First-principles data

At the optB88-vdW level, a neutral Si vacancy (VSi) in Sc2ZnSiO6 [P21/c, #14] (40-atom cell) (remark: doubtful) shows a net spin moment of the cell of 0.368 μB and a largest spin moment on one atom of 0.109 μB. According to LDA, a BPS4(100) slab [I-4, #82] (10.6 Å film) has an ionization energy of 5.31 eV.